Simulation summary

crystal & space group & method & calculated least direct gap [eV] & experiment \\
\hline
orthorhombic LaLuO$_{3}$ & - & HSE06 & 6.37 & optical gap 5.6 eV (perovskite) \\
Bi8 O28 Pt1 Si7 & P1 & HSE06 & 1.49 & - \\